Simulation summary

We ran r2SCAN on V_W^{×} in Ta2W2CN [P2/m] (24-atom cell, from the pure elements) (remark: doubtful: it includes the strain energy of another functional's geometry) and found that its defect formation energy is 1.42 eV.
We ran PBEsol on Mo_V in BVS4 [I-4] (1 in 5) (remark: doubtful: the moment doesn't fit the electron count, so bands are partly filled on this k-mesh) and found that its net spin moment of the cell is 0.556 μB and its largest spin moment on one atom is 0.217 μB.